Calculated properties

[r2SCAN+rVV10] Mn adatom on Pt(100): exchange-reaction energy with a surface atom = 0.231 eV